m-HfO2, defect pair of Nb incorporated on the Hf sublattice and S incorporated on the O sublattice, charge 0, spin 1/2, on the O site with 3 Hf at a mean 2.08 Å, about C1 symmetry, nucleus: S with 1 Nb at 2.31 Å and 2 Hf at 2.38 to 2.53 Å, part of the defect, 2.31 Å from the atom with the most spin by PBEsol on HSE06 geometries (remark: the sign means little, as η is near 1) => ³³S nuclear quadrupole coupling constant -7.64 MHz
4H-SiC in P6_3mc, defect pair of S incorporated on the C sublattice and a vacancy on the Si sublattice, 4H polytype, charge -1, spin 1/2, on the hexagonal site of C and the quasi-cubic site of Si, about C1 symmetry, nucleus: S with 3 Si at 2.16 to 2.18 Å, part of the defect, 3.02 Å from the atom with the most spin by r²SCAN on HSE06 geometries => ³³S nuclear quadrupole coupling constant 11.8 MHz, Voronoi spin population of the atom 0.021 electrons
wurtzite GaN in P63mc, S on N's site next to a vacancy of Ga, charge 0, spin 1, about C1 symmetry, nucleus: S with 3 Ga at 2.25 to 2.29 Å, part of the defect, 3.07 Å from the atom with the most spin by PBEsol on HSE06 geometries => ³³S nuclear quadrupole coupling constant 6.23 MHz, Voronoi spin population of the atom 0.050 electrons
quartz (SiO2) in P3_221, defect pair of B incorporated on the Si sublattice and S incorporated on the O sublattice, charge 0, spin 1/2, about C1 symmetry, nucleus: S with 1 Si at 2.09 Å, part of the defect and with the most spin by HSE06 => ³³S nuclear quadrupole coupling constant -42.5 MHz, quadrupolar asymmetry parameter η_Q 0.77, Voronoi spin population of the atom 0.870 electrons, site-projected net spin of s character (PAW sphere) 0.015 electrons, PAW-sphere p spin population of the atom 0.517 electrons, d-orbital spin population in the atom's PAW sphere 0.002 electrons
wurtzite AlN in P63mc, Li on Al's site next to S on N's site, charge +1, spin 1, about Cs symmetry, nucleus: S with 3 Al at 2.22 to 2.25 Å and 1 Li at 2.27 Å, part of the defect, 3.03 Å from the atom with the most spin by PBEsol on HSE06 geometries (remark: the sign means little, as η is near 1) => ³³S nuclear quadrupole coupling constant -5.30 MHz